- Ca$_{5}$Sb$_{3}$ (P6$_{3}$/mcm): r²SCAN volumetric mass density 3.79 g/cm3, ΔE vs. competing phases 12 meV atom⁻¹, E$_{coh}$ per atom 3.44 eV atom⁻¹, density of states at the Fermi level 0.10 per eV per atom
- Ca$_{3}$Co$_{2}$Ge$_{3}$O$_{12}$ (Ia-3d): r2SCAN+U volumetric mass density 4.63 g/cm3, ΔE vs. competing phases 0 meV atom⁻¹
- Hf$_{2}$Nb$_{3}$CuSi$_{3}$ (Pnma): r²SCAN volumetric mass density 8.77 g/cm3, ΔE vs. competing phases 39 meV atom⁻¹, E$_{coh}$ per atom 6.22 eV atom⁻¹, density of states at the Fermi level 0.45 per eV per atom
- Zr8In (I4/mmm): r²SCAN volumetric mass density 6.77 g/cm3, ΔE vs. competing phases 37 meV atom⁻¹, E$_{coh}$ per atom 5.42 eV atom⁻¹, density of states at the Fermi level 0.96 per eV per atom
- Cs$_{2}$CaLa$_{2}$Ti$_{4}$O$_{13}$ (Cmc2$_{1}$): r²SCAN volumetric mass density 5.35 g/cm3, ΔE vs. competing phases 0 meV atom⁻¹, E$_{coh}$ per atom 6.37 eV atom⁻¹
- MgZnSiO$_{4}$ (Pnma): r²SCAN volumetric mass density 4.14 g/cm3, ΔE vs. competing phases 34 meV atom⁻¹, E$_{coh}$ per atom 5.38 eV atom⁻¹
- TlCd$_{15}$Be$_{4}$S$_{20}$ (P1): r2SCANh volumetric mass density 4.67 g/cm3
- Zr$_{11}$C$_{8}$ (C2/m): r²SCAN volumetric mass density 5.87 g/cm3, ΔE vs. competing phases 120 meV atom⁻¹, E$_{coh}$ per atom 7.30 eV atom⁻¹, density of states at the Fermi level 0.23 per eV per atom
- MgAl$_{2}$Si$_{10}$O$_{24}$ (Cm): r²SCAN volumetric mass density 1.59 g/cm3, ΔE vs. competing phases 67 meV atom⁻¹, E$_{coh}$ per atom 6.35 eV atom⁻¹
- Ti$_{6}$O$_{7}$ (R-3): r²SCAN volumetric mass density 5.09 g/cm3, ΔE vs. competing phases 118 meV atom⁻¹, E$_{coh}$ per atom 6.52 eV atom⁻¹, density of states at the Fermi level 0.50 per eV per atom
- Ba$_{2}$CdO$_{3}$ (Imm2): r2SCAN+rVV10 volumetric mass density 6.42 g/cm3, ΔE vs. competing phases 63 meV atom⁻¹, E$_{coh}$ per atom 4.66 eV atom⁻¹
- La$_{3}$Sc$_{2}$AsS$_{6}$ (Cmc2$_{1}$): r2SCAN+rVV10 volumetric mass density 4.34 g/cm3, ΔE vs. competing phases 110 meV atom⁻¹, E$_{coh}$ per atom 5.78 eV atom⁻¹
- La$_{3}$InAs$_{3}$ (P4/nmm): r²SCAN volumetric mass density 6.13 g/cm3, ΔE vs. competing phases 13 meV atom⁻¹, E$_{coh}$ per atom 4.82 eV atom⁻¹, density of states at the Fermi level 0.20 per eV per atom
- FeCoNiGa (F-43m): r²SCAN volumetric mass density 8.60 g/cm3, ΔE vs. competing phases 54 meV atom⁻¹, E$_{coh}$ per atom 4.48 eV atom⁻¹, density of states at the Fermi level 0.45 per eV per atom
- Ba$_{7}$Nb$_{2}$O$_{12}$ (R32): r²SCAN volumetric mass density 5.85 g/cm3, ΔE vs. competing phases 23 meV atom⁻¹, E$_{coh}$ per atom 5.93 eV atom⁻¹
- Al3SbI6 (P21): r2SCAN+rVV10 volumetric mass density 4.14 g/cm3, ΔE vs. competing phases 25 meV atom⁻¹, E$_{coh}$ per atom 2.89 eV atom⁻¹